Calculated properties

When zinc-blende GaSb in F-43m is calculated with CHGNet 0.3.0 (machine-learned potential), the bulk elastic modulus is 36 GPa. As measured, it has a bulk modulus of 56.9 GPa (zincblende, elastic constants).

We ran r2SCAN on baddeleyite (zirconia) and found that its E_form is -3.75 eV atom⁻¹. Experiment gives it a formation enthalpy of -261.5 kcal/mol (monoclinic, 298 K).

When the trigonal ordered Cd0.5Zn0.5Te (11-20) surface in #156 (8.8 Å thin film) is calculated with PBEsol, the specific surface energy is 0.23 J m-2.

When the orthorhombic nickel germanide (100) surface in #62 (5.3 Å thin film) is calculated with LDA, the WF is 4.73 eV.

When a neutral Nb-on-Si antisite (site 4 of 4) in TiNbSi4 in Amm2 (30-atom cell) is calculated with PBEsol, the avg. 1NN radial relaxation around the defect (+ outward, − inward) is 0.072 Å and the largest atomic shift in the host crystal is 0.165 Å.

We ran LDA on Ni4AgCuSn2 in P4/mmm (remark: doubtful: it includes the strain energy of another functional's geometry) and found that its E_form is -0.08 eV atom⁻¹.

We ran PBE on a thin film exposing the (100) face of vanadium dioxide (with a thickness of about 9 Å) and found that its electronic density of states near the Fermi level (within about 0.2 eV) is 0.406 states/eV per atom, its spin polarization near EF is 97.89 % and its maximum local spin moment is 1.375 μ_B.

We ran HSE03 on HfO2 in Pca21 and found that its computed min. direct gap is 5.868 eV. As measured, HfO2 (phase not stated) has a smallest direct gap of 5.9 eV.

We ran r2SCAN+D3(BJ) on a Cl-on-S substitution (site 5 of 6) in monoclinic ordered SnS1.5Se0.5 in #8 (8.33% Cl doping) and found that its computed widest DOS gap near the Fermi level EF is 1.149 eV and its computed ε(lowest unoccupied) − ε(highest occupied) is 0.000 eV.

We ran MACE-MPA-0+D3(BJ) (machine-learned potential) on monoclinic ordered Hf0.5Zr0.5S2 in #12 and found that its average volume per atom is 21.8 Å3/atom.

When SnGeSe4 in C2/m is calculated with optB86b-vdW (remark: doubtful: it includes the strain energy of another functional's geometry), the E_form is -0.24 eV atom⁻¹.

We ran PET-OMat-S (machine-learned potential) on orthorhombic WCoIr in #74 and found that its elastic Debye temperature θD is 383.9 K.